Computed values

Formula & Case & Functional & Remark & A$_{iso}$(¹⁷⁷Hf) [MHz] & ¹⁷⁷Hf anisotropic hyperfine parameter b (A∥ = a + 2b) [MHz] \\
\hline
monoclinic HfO$_2$ & N$_{i}$–Zr$_{Hf}$ pair, charge 0, spin 1/2, about C1 symmetry, nucleus: Hf with 7 O at 2.09 to 2.29 Å and 1 N at 2.18 Å, 2.18 Å from the atom with the most spin & DFT-HSE06 & this charge is never the stable one; the isotropic part lacks core polarization & -10.1 & 0.73 \\